DFT results

Within DFT (PBE), the (100) surface of HfZrO4 in P21 (5.1 Å film) is found to have an electron affinity (EA) of 3.85 eV.